DFT results

r²SCAN+SOC run on GeIn4La3 in No. 140, Sb-on-Ge substitution (Sb_Ge), 1 in 4 finished: density of electronic states g(E) within roughly 0.4 eV on either side of the Fermi level = 0.602 states/eV per atom
DFT-r2SCAN run on NbNi2Rh in No. 59 finished: density of electronic states g(E) within roughly 0.4 eV on either side of the Fermi level = 0.624 states/eV per atom
DFT-r2SCAN run on CeGa6Ni in No. 123, neutral Ni-on-Ga antisite (Ni_Ga) (next to 5 Ga), 32-atom cell finished: density of electronic states g(E) within roughly 0.4 eV on either side of the Fermi level = 1.194 states/eV per atom
DFT-PBEsol run on Mg2O4V in No. 227, Ag-on-vanadium substitution (Ag_V), 1 in 4 finished: density of electronic states g(E) within roughly 0.4 eV on either side of the Fermi level = 0.367 states/eV per atom, highest spin magnetic moment among all atomic sites = 0.256 μB
DFT-r2SCAN run on CmPt2 in No. 227, neutral Pt-on-Cm substitution (Pt_Cm), 24-atom cell finished: density of electronic states g(E) within roughly 0.4 eV on either side of the Fermi level = 0.535 states/eV per atom, spin polarisation in the vicinity of the Fermi level = 2.68 %, total magnetic moment per cell = 49.24 μB, highest spin magnetic moment among all atomic sites = 6.580 μB
DFT-r2SCAN run on Ca2MgNi2 in C2/m, Mn substituting for Mg, 1 in 7 finished: density of electronic states g(E) within roughly 0.4 eV on either side of the Fermi level = 0.481 states/eV per atom, spin polarisation in the vicinity of the Fermi level = -2.43 %, total magnetic moment per cell = 4.72 μB, highest spin magnetic moment among all atomic sites = 4.034 μB
DFT-PBEsol run on Pt2CuAl in P4/mmm finished: density of electronic states g(E) within roughly 0.4 eV on either side of the Fermi level = 0.221 states/eV per atom
HSE06+D3(BJ) run on S5Se3Sn3Ti in No. 1, neutral Sn vacancy (V_Sn) (site 1 of 3), 24-atom cell (remark: doubtful: the average over energy may be far from the value at the Fermi level itself, and can even change the other way) finished: density of electronic states g(E) within roughly 0.4 eV on either side of the Fermi level = 0.113 states/eV per atom
vdW-DF2 run on Mo7V in No. 166, neutral vanadium vacancy (Vac_V), 32-atom cell finished: density of electronic states g(E) within roughly 0.4 eV on either side of the Fermi level = 0.667 states/eV per atom
DFT-PBEsol run on CuMnS4Zr in No. 74, N-on-S substitution (N_S) (next to 1 Cu, 1 Mn and 2 Zr), 1 in 16 finished: density of electronic states g(E) within roughly 0.4 eV on either side of the Fermi level = 0.360 states/eV per atom, spin polarisation in the vicinity of the Fermi level = -28.46 %, total magnetic moment per cell = 9.758 μB, highest spin magnetic moment among all atomic sites = 2.703 μB
DFT-r2SCAN run on Sc4InGaN2 in P-6m2, S substituting for N, 1 in 8 finished: density of electronic states g(E) within roughly 0.4 eV on either side of the Fermi level = 0.449 states/eV per atom
DFT (LDA) run on Mg8LaZn4 in I4/mmm, neutral Mg vacancy (12-fold site), 52-atom cell finished: density of electronic states g(E) within roughly 0.4 eV on either side of the Fermi level = 0.385 states/eV per atom
AM05 run on B2 MnNi, Zn-on-Mn substitution (Zn_Mn), 25% Zn finished: density of electronic states g(E) within roughly 0.4 eV on either side of the Fermi level = 0.720 states/eV per atom, spin polarisation in the vicinity of the Fermi level = -30.23 %, total magnetic moment per cell = 13 μB, highest spin magnetic moment among all atomic sites = 3.256 μB
optB88-vdW run on AlBaPdZn in No. 160, neutral Pd-on-Al antisite (Pd_Al), 32-atom cell finished: density of electronic states g(E) within roughly 0.4 eV on either side of the Fermi level = 0.683 states/eV per atom
MS-PBEl run on LaHfP2 in R-3m, neutral P vacancy, 28-atom cell finished: density of electronic states g(E) within roughly 0.4 eV on either side of the Fermi level = 0.377 states/eV per atom
DFT-r2SCAN run on CRhTi2 in No. 166 finished: density of electronic states g(E) within roughly 0.4 eV on either side of the Fermi level = 0.627 states/eV per atom
DFT-HSE06 run on Sr5Au4Ge in P4/mmm finished: density of electronic states g(E) within roughly 0.4 eV on either side of the Fermi level = 0.497 states/eV per atom
r²SCAN-L run on Zr2GaN in R3m, neutral Ga vacancy, 28-atom cell finished: density of electronic states g(E) within roughly 0.4 eV on either side of the Fermi level = 0.487 states/eV per atom
DFT-HSE06 run on Ca2AgIn5 in I4/mmm, neutral In-on-Ag antisite, 32-atom cell finished: density of electronic states g(E) within roughly 0.4 eV on either side of the Fermi level = 0.389 states/eV per atom
DFT-r2SCAN run on CuNiP2Sr2 in No. 187, neutral P vacancy (V_P) (next to 3 Cu), 24-atom cell (remark: doubtful) finished: density of electronic states g(E) within roughly 0.4 eV on either side of the Fermi level = 0.365 states/eV per atom
r²SCAN+SOC run on C4TaTi7 in No. 160, neutral C vacancy (V_C) (next to 6 Ti), 24-atom cell finished: density of electronic states g(E) within roughly 0.4 eV on either side of the Fermi level = 0.685 states/eV per atom
OFR2 run on Hf3Si2 in No. 127, Al-on-Si substitution (Al_Si), 1 in 12 finished: density of electronic states g(E) within roughly 0.4 eV on either side of the Fermi level = 0.668 states/eV per atom
DFT-HSE06 run on ε-Fe2N-type ditungsten carbide, Ti-on-W substitution (Ti_W), 1 in 18 finished: density of electronic states g(E) within roughly 0.4 eV on either side of the Fermi level = 0.408 states/eV per atom
r²SCAN+rVV10 run on Pt3Si in C2/m, Bi substituting for Si, 1 in 8 finished: density of electronic states g(E) within roughly 0.4 eV on either side of the Fermi level = 0.316 states/eV per atom